{"compound": "non-crystalline SiO₂ carrying 4.1 OH per nm² of surface", "system": "C atom (in C2H4O; bonded to 3 H and C) of reacted MeCHO (inserted into a surface Si-O bond), coverage 0.69 per nm²", "method": "r2SCAN+rVV10", "remark": "one small patch, and a learned potential made the glass; the surface is metastable, as it has a lower form; other products may be lower", "bond distance R(C–H) [Å]": 1.09, "d_C-C [Å]": 1.50, "perpendicular height above the outermost heavy atom of the adsorbate-free substrate [Å]": 0.2}